HSE06-D3(BJ)//r²SCAN+rVV10 predicts that the etch step (*Ge)2GeBr2 + HBr(g) → (*Ge)GeBr3 + *GeH (HBr breaking the Ge-Ge back bond; once the site has reacted with 1 HBr) on dimerized Ge(100)-(2×1) with one terminal Ge-Br bond per dimer atom (1.28 nm² slab model) (remark: includes the strain of a crowded layer; its k-points omit Γ, so the gap may be too wide) has a computed gap of the thin slab with its surface states (before the step) of 1.62 eV, a highest occupied level of the slab (before the step, relative to vacuum) of -6.30 eV, a lowest unoccupied level of the slab (before the step, relative to vacuum) of -4.67 eV, a computed gap of the thin slab with its surface states (at the transition state) of 0.92 eV and a computed gap of the thin slab with its surface states (with the products adsorbed) of 1.74 eV.

ωB97X-D3(BJ) gives the product complex of the gas-phase ligand exchange PtHCl(CO)2 + AlH3 → PtH2(CO)2 + AlH2Cl (singlet) an entropy at 298 K and 1 bar relative to the separated reactants of -154.0 J/(mol K), a Pt-Al distance (additional bond between the two reactants) of 2.49 Å, a Pt-Al Mayer bond order (additional bond between the two reactants) of 0.44, a Pt-H distance (additional bond between the two reactants) of 1.76 Å, a Pt-H Mayer bond order (additional bond between the two reactants) of 0.45 and a total Hirshfeld charge on the first reactant's atoms of 0.02 e.